Simulation summary

## In₃BN₃P [P3m1, no. 156]
rSCAN results
computed band gap: 0.00 eV

## 2H-aluminum monophosphide
r2SCAN50 results
computed band gap: 4.89 eV
measured: AlP (zincblende, F-43m): band gap = 2.43 eV (300 K, indirect)

## Pb₄SnS₄Se [R3̄m, no. 166]
OFR2 results
computed band gap: 0.17 eV

## CdHgSeTe [P3m1, no. 156]
HSE06 hybrid DFT results
computed band gap: 0.22 eV

## BaLaPd₂P₂ [P3̄m1, no. 164]
r2SCAN meta-GGA results
computed band gap: 0.00 eV

## NaScS₂ [R3̄m, no. 166], lattice parameters set to NaAlS₂ values
mBEEF results
computed band gap: 1.78 eV

## Na₂MgC₂O₆ [R3̄m, no. 166]
TPSS results
computed band gap: 3.85 eV

## SrGaSi [Pmmm, no. 47]
HSE12+SOC results
computed band gap: 0.00 eV